Computed values

WC run on Sr2HgO2Br2 (C2/m, #12) finished: electron band mass = 0.43 m_0
DFT-HSE06 run on CdHg3Te4 (R3m, #160), under an applied pressure of 1 GPa finished: cell volume per atom = 34 Å3/atom
DFT-r2SCAN run on SrCoF6 (R-3m, #166), +1.5% [1-100] uniaxial strain finished: lowest zone-center optical phonon frequency (negative if imaginary) = -42.61 1/cm
DFT-HSE06 run on HfCoNiSi2 (I-4m2, #119) finished: lowest zone-center optical phonon frequency (negative if imaginary) = 134.1 1/cm